When Sb substituting for Si at the coincidence interface of C54 TiSi₂(001) with Ti-terminated TiN(111) (one solute atom per 1.38 nm², matched at 7:19 surface cells, rotated by 4.2°, TiN strained by -3.1% and -3.6%, with a the shortest axis and c the longest) is calculated with PBEsol (remark: the same calculation in r2SCAN missed its lab check; an idealized interface, with no sites tried inside the TiN; the host has moments that may be an artifact; the interface was relaxed in a higher electronic state; the conductor would break within itself first), the Rice-Wang change in the work of separation per solute atom (negative if embrittling) (solute on the TiN fracture surface) is -1.56 eV.
We ran r2SCAN+rVV10 on Cl substituting for Si at the coincidence interface of B20 CoSi(001) with two sheets of graphene (one solute atom per 0.77 nm², matched at 4:15 surface cells, rotated by 15°, graphene strained by 0.8% and -3%) (remark: the same calculation in r2SCAN missed its lab check; an idealized interface, with no sites tried inside the graphene; r2SCAN probably overstates its magnetism; may not be fully relaxed; the host has moments that may be an artifact; the interface was relaxed in a higher electronic state) and found that its Rice-Wang change in the work of separation per solute atom (negative if embrittling) (solute on the CoSi fracture surface) is -0.83 eV and its change in the work of separation per area (solute on the CoSi fracture surface) is -0.17 J/m².